Simulation summary

Task: estimate the DFT (r2SCAN) result for BaAu2GeS4 (C2221).
Answer: mean on-site interatomic force constant (IFC) for Ba 45 N/m, mean on-site interatomic force constant (IFC) for Au 123 N/m, mean on-site interatomic force constant (IFC) for Ge 240 N/m and mean on-site interatomic force constant (IFC) for S 140 N/m

Task: estimate the DFT (r2SCAN) result for Al2CO (P-4m2).
Answer: mean on-site interatomic force constant (IFC) for Al 286 N/m, mean on-site interatomic force constant (IFC) for C 376 N/m and mean on-site interatomic force constant (IFC) for O 188 N/m

Task: estimate the DFT (r2SCAN) result for ThCr2Si2-type BaNi₂As₂.
Answer: mean on-site interatomic force constant (IFC) for Ba 57 N/m, mean on-site interatomic force constant (IFC) for Ni 101 N/m and mean on-site interatomic force constant (IFC) for As 134 N/m

Q: What does r2SCAN+U give for CuNi2(PO4)2 (P21/c)?
A: The mean on-site interatomic force constant (IFC) for Cu is 202 N/m, the mean on-site interatomic force constant (IFC) for Ni is 195 N/m, the mean on-site interatomic force constant (IFC) for P is 982 N/m and the mean on-site interatomic force constant (IFC) for O is 349 N/m.

Task: estimate the DFT (r2SCAN) result for Rb2LiGaF6 (R-3m).
Answer: mean on-site interatomic force constant (IFC) for Rb 51 N/m, mean on-site interatomic force constant (IFC) for Li 40 N/m, mean on-site interatomic force constant (IFC) for Ga 378 N/m and mean on-site interatomic force constant (IFC) for F 106 N/m

Q: What does DFT (r2SCAN) give for La6 O12 Sb4 Se3 (Fd3̄m, no. 227)?
A: The mean on-site interatomic force constant (IFC) for La is 171 N/m, the mean on-site interatomic force constant (IFC) for Sb is 273 N/m, the mean on-site interatomic force constant (IFC) for O is 159 N/m and the mean on-site interatomic force constant (IFC) for Se is 56 N/m.

Task: estimate the DFT (r2SCAN) result for G-phase Sc₆Co₁₆Si₇.
Answer: mean on-site interatomic force constant (IFC) for Sc 128 N/m, mean on-site interatomic force constant (IFC) for Co 180 N/m and mean on-site interatomic force constant (IFC) for Si 174 N/m

Q: What does r2SCAN+U give for Ni1 O6 Ru1 Sb1 (P3̄1c, no. 163)?
A: The mean on-site interatomic force constant (IFC) for Ni is 125 N/m, the mean on-site interatomic force constant (IFC) for Ru is 603 N/m, the mean on-site interatomic force constant (IFC) for Sb is 528 N/m and the mean on-site interatomic force constant (IFC) for O is 236 N/m.

Q: What does DFT (r2SCAN) give for Bi1 Na3 O4 (P2/c, no. 13)?
A: The mean on-site interatomic force constant (IFC) for Na is 64 N/m, the mean on-site interatomic force constant (IFC) for Bi is 449 N/m and the mean on-site interatomic force constant (IFC) for O is 151 N/m.

Task: estimate the DFT (r2SCAN) result for Al2 Se4 Zn1 (Fd3̄m, no. 227).
Answer: mean on-site interatomic force constant (IFC) for Zn 91 N/m, mean on-site interatomic force constant (IFC) for Al 120 N/m and mean on-site interatomic force constant (IFC) for Se 136 N/m

Task: estimate the DFT (r2SCAN) result for K2ZnF4 (I4/mmm).
Answer: mean on-site interatomic force constant (IFC) for K 44 N/m, mean on-site interatomic force constant (IFC) for Zn 192 N/m and mean on-site interatomic force constant (IFC) for F 79 N/m

Task: estimate the r2SCAN+U result for Ag6 F12 Mn1 (R3̄, no. 148).
Answer: mean on-site interatomic force constant (IFC) for Ag 99 N/m, mean on-site interatomic force constant (IFC) for Mn 571 N/m and mean on-site interatomic force constant (IFC) for F 83 N/m

Task: estimate the r2SCAN+rVV10 result for Sb2 Se1 (P3̄m1, no. 164).
Answer: mean on-site interatomic force constant (IFC) for Sb 91 N/m and mean on-site interatomic force constant (IFC) for Se 58 N/m

Task: estimate the r2SCAN+U result for O4 W1 Y1 (C2, no. 5).
Answer: mean on-site interatomic force constant (IFC) for Y 211 N/m, mean on-site interatomic force constant (IFC) for W 579 N/m and mean on-site interatomic force constant (IFC) for O 223 N/m

Task: estimate the DFT (r2SCAN) result for Co2 Ni1 V1 (R3̄m, no. 166).
Answer: mean on-site interatomic force constant (IFC) for V 160 N/m, mean on-site interatomic force constant (IFC) for Co 189 N/m and mean on-site interatomic force constant (IFC) for Ni 161 N/m

Q: What does DFT (r2SCAN) give for spinel MgAl₂S₄?
A: The mean on-site interatomic force constant (IFC) for Mg is 124 N/m, the mean on-site interatomic force constant (IFC) for Al is 137 N/m and the mean on-site interatomic force constant (IFC) for S is 150 N/m.

Task: estimate the r2SCAN+U result for Ge1 In1 O6 W1 (P4₂nm, no. 102).
Answer: mean on-site interatomic force constant (IFC) for In 301 N/m, mean on-site interatomic force constant (IFC) for Ge 358 N/m, mean on-site interatomic force constant (IFC) for W 543 N/m and mean on-site interatomic force constant (IFC) for O 250 N/m

Task: estimate the r2SCAN+rVV10 result for Ba5 P9 (Fdd2, no. 43).
Answer: mean on-site interatomic force constant (IFC) for Ba 63 N/m and mean on-site interatomic force constant (IFC) for P 135 N/m

Q: What does r2SCAN+rVV10 give for In2 Te3 (I4₁md, no. 109)?
A: The mean on-site interatomic force constant (IFC) for In is 117 N/m and the mean on-site interatomic force constant (IFC) for Te is 93 N/m.

Q: What does r2SCAN+rVV10 give for As6 Ca8 Sr1 (R3̄, no. 148)?
A: The mean on-site interatomic force constant (IFC) for Sr is 65 N/m, the mean on-site interatomic force constant (IFC) for Ca is 77 N/m and the mean on-site interatomic force constant (IFC) for As is 89 N/m.

Q: What does DFT (r2SCAN) give for Cu2 O5 Y2 (Pnma, no. 62)?
A: The mean on-site interatomic force constant (IFC) for Y is 216 N/m, the mean on-site interatomic force constant (IFC) for Cu is 226 N/m and the mean on-site interatomic force constant (IFC) for O is 181 N/m.

Q: What does r2SCAN+rVV10 give for 2H-SnS₂ (P3̄m1, no. 164)?
A: The mean on-site interatomic force constant (IFC) for Sn is 181 N/m and the mean on-site interatomic force constant (IFC) for S is 127 N/m.

Q: What does DFT (r2SCAN) give for Cs1 H1 O7 S2 (P1̄, no. 2)?
A: The mean on-site interatomic force constant (IFC) for Cs is 27 N/m, the mean on-site interatomic force constant (IFC) for H is 190 N/m, the mean on-site interatomic force constant (IFC) for S is 1256 N/m and the mean on-site interatomic force constant (IFC) for O is 403 N/m.

Q: What does DFT (r2SCAN) give for Hg1 Mg1 S2 (P3m1, no. 156)?
A: The mean on-site interatomic force constant (IFC) for Mg is 102 N/m, the mean on-site interatomic force constant (IFC) for Hg is 72 N/m and the mean on-site interatomic force constant (IFC) for S is 117 N/m.

Task: estimate the r2SCAN+U result for orthorhombic TbMnO₃.
Answer: mean on-site interatomic force constant (IFC) for Tb 219 N/m, mean on-site interatomic force constant (IFC) for Mn 334 N/m and mean on-site interatomic force constant (IFC) for O 179 N/m

Q: What does DFT (r2SCAN) give for CaPtSb (Pnma)?
A: The mean on-site interatomic force constant (IFC) for Ca is 72 N/m, the mean on-site interatomic force constant (IFC) for Pt is 91 N/m and the mean on-site interatomic force constant (IFC) for Sb is 142 N/m.

Task: estimate the DFT (r2SCAN) result for Ag1 Bi2 O4 (P4/ncc, no. 130).
Answer: mean on-site interatomic force constant (IFC) for Ag 225 N/m, mean on-site interatomic force constant (IFC) for Bi 213 N/m and mean on-site interatomic force constant (IFC) for O 143 N/m

Task: estimate the r2SCAN+U result for double perovskite Ba₂MnWO₆.
Answer: mean on-site interatomic force constant (IFC) for Ba 100 N/m, mean on-site interatomic force constant (IFC) for Mn 126 N/m, mean on-site interatomic force constant (IFC) for W 592 N/m and mean on-site interatomic force constant (IFC) for O 180 N/m

Q: What does r2SCAN+rVV10 give for La2AgAlTe5 (Cmc21)?
A: The mean on-site interatomic force constant (IFC) for Ag is 29 N/m, the mean on-site interatomic force constant (IFC) for La is 82 N/m, the mean on-site interatomic force constant (IFC) for Al is 125 N/m and the mean on-site interatomic force constant (IFC) for Te is 88 N/m.

Task: estimate the r2SCAN+rVV10 result for Br6 Li1 Rh1 Tl2 (P3̄m1, no. 164).
Answer: mean on-site interatomic force constant (IFC) for Li 28 N/m, mean on-site interatomic force constant (IFC) for Tl 14 N/m, mean on-site interatomic force constant (IFC) for Rh 274 N/m and mean on-site interatomic force constant (IFC) for Br 71 N/m

Q: What does DFT (r2SCAN) give for B1 H10 Li4 N3 (I2₁3, no. 199)?
A: The mean on-site interatomic force constant (IFC) for Li is 66 N/m, the mean on-site interatomic force constant (IFC) for B is 510 N/m, the mean on-site interatomic force constant (IFC) for N is 533 N/m and the mean on-site interatomic force constant (IFC) for H is 208 N/m.

Task: estimate the DFT (r2SCAN) result for matlockite-type SrBrF (P4/nmm).
Answer: mean on-site interatomic force constant (IFC) for Sr 93 N/m, mean on-site interatomic force constant (IFC) for Br 51 N/m and mean on-site interatomic force constant (IFC) for F 71 N/m